crystal, symmetry, system, method, result
2H-silicon carbide, P63mc, "biaxial ε_∥ = +0.5%, (10-10) plane", GFN1-xTB (tight binding), energy relative to the unstrained structure 0.801 meV per atom; average in-plane stress (tensile positive) 2.265 GPa
cubic perovskite CsCdF3, Pm-3m, +2% biaxial strain in the (001) plane, r²SCAN, energy relative to the unstrained structure 4.709 meV per atom; average in-plane stress (tensile positive) 2.387 GPa
face-centered cubic palladium, -, "biaxial ε_∥ = +0.75%, (001) plane", EAM (force field), energy relative to the unstrained structure 0.714 meV per atom; average in-plane stress (tensile positive) 1.004 GPa
HfPtSi, F-43m, "+1.5% biaxial strain in the (111) plane, other dimensions held", rSCAN, energy relative to the unstrained structure 10.26 meV per atom; average in-plane stress (tensile positive) 5.741 GPa
hexagonal lanthanum(III) chloride, -, "biaxial ε_∥ = -1.5%, (0001) plane", GGA-PBEsol, energy relative to the unstrained structure 1.961 meV per atom; average in-plane stress (tensile positive) -0.712 GPa
diamond-cubic germanium, -, "biaxial ε_∥ = +1.5%, (001) plane", Tersoff (force field), energy relative to the unstrained structure 4.761 meV per atom; average in-plane stress (tensile positive) 2.200 GPa
zinc-blende AlAs, F-43m, "+4.5% uniaxial strain along [001], other dimensions held", GGA-PBE, energy relative to the unstrained structure 15.04 meV per atom; σ_uniaxial (tensile > 0) 4.489 GPa
MgGeN2, R-3m, +1.6% uniaxial strain along [0001], PET-OMAD-S (machine-learned potential), energy relative to the unstrained structure 3.294 meV per atom; σ_uniaxial (tensile > 0) 6.964 GPa